A phosphorus-for-selenium substitution (P_Se) (site 2 of 6) in HfPt3Se6Te2 in P3m1, #156 (site fraction 1/18) was studied in BEEF-vdW (remark: doubtful: it includes the strain energy of another functional's geometry), where its substitution energy equals 0.74 eV. Within PBEsol, a bromine-for-sulfur substitution (Br_S) in Y5SnS4 (yttrium tin sulfide) in I4/m, #87 (site fraction 1/12) is found to have a substitution energy of 1.67 eV. Within PBEsol, Fe substituting for Co in VCoPtPd in I-4m2 (1 in 8) (remark: doubtful) is found to have a substitution energy of -0.02 eV. La substituting for Ca in Ca2Pt3CuGa4 in P-4m2 (1 in 8) was studied in r²SCAN, where its substitution energy equals -0.60 eV. C substituting for N in epsilon-Ti2N in P42/mnm (1 in 8) was studied in MACE-MPA-0 (machine-learned potential), where its substitution energy equals 1.92 eV. A titanium-for-molybdenum substitution (Ti_Mo) (site 3 of 4) in Nb3Mo13 intermetallic in Pm-3m, #221 (site fraction 1/26) was studied in vdW-DF2 (remark: doubtful: it includes the strain energy of another functional's geometry), where its substitution energy equals -0.48 eV. Within PET-OMat-S (machine-learned potential), a manganese-for-cobalt substitution (Mn_Co) in Fe4CoAl5 intermetallic in P4/mmm, #123 (site fraction 1/4) is found to have a substitution energy of 0.70 eV. Within HSE06, a titanium-for-niobium substitution (Ti_Nb) (site 2 of 2) in NbIr intermetallic in Pmma, #51 (site fraction 1/12) (remark: doubtful: the cells may differ in a second way, such as a distortion that only some of them made, so their differences needn't come from the stated change) is found to have a substitution energy of -1.36 eV. Within PET-MAD-S 1.6 (machine-learned potential), a lead-for-indium substitution (Pb_In) (12-fold site) in BaPt4In6 intermetallic in P-6m2, #187 (site fraction 1/18) is found to have a substitution energy of 0.52 eV. Within HSE06, a titanium-for-lutetium substitution (Ti_Lu) in La2YLuO6 (lanthanum yttrium lutetium oxide) in P2_1/c, #14 (site fraction 1/4) is found to have a substitution energy of 1.45 eV. Within r²SCAN, a copper-for-mercury substitution (Cu_Hg) (site 1 of 2) in AgHg2InS4 (silver mercury indium sulfide) in Cm, #8 (site fraction 1/8) is found to have a substitution energy of 0.13 eV. A bismuth-for-hafnium substitution (Bi_Hf) in HfTe3 (hafnium telluride) in P2_1/m, #11 (site fraction 1/8) was studied in HSE06 (remark: doubtful: it includes the strain energy of another functional's geometry), where its substitution energy equals 3.47 eV.